DFT results

Task: estimate the LDA result for TiZrMoHfO$_{8}$ in P2 (remark: doubtful: it includes the strain energy of another functional's geometry).
Answer: formation energy referenced to the C222 phases of Hf$_{2}$ZrTiO$_{8}$ and Mo$_{2}$ZrTiO$_{8}$ 29.71 meV per atom